Computed values

According to LAK on r2SCAN geometries, an O atom (bonded to 2 Ga and 1 Zn at 1.83 to 2.07 Å) in amorphous InGaZnO4 generated with a cooling rate of 270 K/ps (quenched sample no. 8, free of defects) (remark: such values missed their lab check; a learned potential made the glass) has a nuclear quadrupole coupling constant C_Q of ¹⁷O of 3.14 MHz.